Q: What does DD-r2SCAN give for the P_Ge–Bi_Ge complex in α-germanium (most stable configuration of each charge state) (remark: the pair may not be bound)?
A: The charge-state transition level (0/2+) referenced to the VBM is 0.19 eV, the pressure dependence of the (+2/0) level above EV, d(ET − EV)/dP is -11 meV/GPa and the ∂(E_CBM − ε(+2/0))/∂P is 60 meV/GPa.